First-principles data

InGaZnO4 (amorphous, low density, 5.24 g/cm³), In atom (neighbours O at 2.07, 2.15, 2.21, 2.22, 2.24 and 2.27 Å; nearest metal Ga at 3.04 Å; 3.03 Å from the defect) at interstitial H (charge 0; as H on metal; nearest metals Zn at 1.7 Å, Zn at 1.8 Å, In at 3.0 Å, Zn at 3.1 Å and Ga at 3.5 Å) | HSE06 on r2SCAN geometries (remark: a learned potential made the glass; the structure isn't a minimum in HSE06; this method's Ga and In couplings were 30 to 70% too small in two measured radicals; the isotropic part lacks core polarization; this form is never the stable one in HSE06) | isotropic hyperfine parameter a for In-115 -25.5 MHz | principal hyperfine parameter A_ii of ¹¹⁵In (smallest in magnitude) -25.3 MHz | ¹¹⁵In A-tensor principal value (middle by absolute value) -25.5 MHz | ¹¹⁵In HFCC (largest-magnitude principal component) -25.7 MHz